Simulation summary

Task: estimate the DFT (PBEsol) result for GaSrN (100) (space group P4/nmm) (5.7 Å slab).
Answer: surface energy γ 1.09 J/m2

Q: What does HSE06 hybrid DFT give for ordered In0.5Al0.5Sb0.5As0.5 (11-20) (space group P3m1) (4.3 Å slab)?
A: The surface energy γ is 0.44 J/m2.

Q: What does r2SCAN+rVV10 give for NiInO3 (11-20) (space group R3c) (5.2 Å slab) (remark: doubtful: it includes the strain energy of another functional's geometry)?
A: The surface energy γ is 1.37 J/m2.

Task: estimate the HISS+SOC result for Ga2CuAuO4 (11-20) (space group P-6m2) (4.5 Å slab) (remark: doubtful: it includes the strain energy of another functional's geometry).
Answer: surface energy γ 1.10 J/m2

Q: What does PET-OMAD-S (machine-learned potential) give for the (110) surface of ZrAuZn2 (space group Fm-3m) (4.5 Å film)?
A: The surface energy γ is 1.24 J/m2.

Task: estimate the DFT (PBEsol) result for SnRh2Ba (10-10) (space group P6_3/mmc) (11.8 Å slab).
Answer: surface energy γ 1.37 J/m2

Task: estimate the r2SCAN+rVV10 result for ZnCu4La5 (101) (space group P4/mmm) (7.1 Å slab).
Answer: surface energy γ 1.18 J/m2

Q: What does r2SCAN meta-GGA give for the (110) surface of TaRu2In (space group Fm-3m) (4.5 Å film)?
A: The surface energy γ is 2.09 J/m2.

Task: estimate the DFT-LDA result for SrBaSi (110) (space group F-43m) (8.2 Å slab).
Answer: surface energy γ 0.71 J/m2

Task: estimate the HSE06 hybrid DFT result for the (110) surface of MnCo4Ga5 (space group P4/mmm) (5.9 Å film) (remark: doubtful: it includes the strain energy of another functional's geometry).
Answer: surface energy γ 0.84 J/m2

Q: What does DFT-LDA give for NiCrSrP2 (100) (space group I-4m2) (7.6 Å slab) (remark: doubtful: it includes the strain energy of another functional's geometry)?
A: The surface energy γ is 1.79 J/m2.

Q: What does r2SCAN+SOC give for Zn4Pt2Sr (100) (space group P4_2/mnm) (11.5 Å slab) (remark: doubtful: it includes the strain energy of another functional's geometry)?
A: The surface energy γ is 1.33 J/m2.

Q: What does r2SCAN meta-GGA give for Sc8C2O (110) (space group C2/m) (5.6 Å slab)?
A: The surface energy γ is 1.43 J/m2.

Task: estimate the vdW-DF3-opt1 result for La4SrSe5 (100) (space group I4/mmm) (8.5 Å slab) (remark: doubtful: it includes the strain energy of another functional's geometry).
Answer: surface energy γ 1.05 J/m2

Q: What does MACE-MPA-0 (machine-learned potential) give for the (10-10) surface of Na6OTe2 (space group P-3m1) (17.6 Å film)?
A: The surface energy γ is 0.36 J/m2.

Task: estimate the r2SCAN+rVV10 result for the (010) surface of FePdSb4 (space group P21/c) (12.7 Å film) (remark: doubtful: the cells may differ in a second way, such as a distortion that only some of them made, so their differences needn't come from the stated change).
Answer: surface energy γ 0.82 J/m2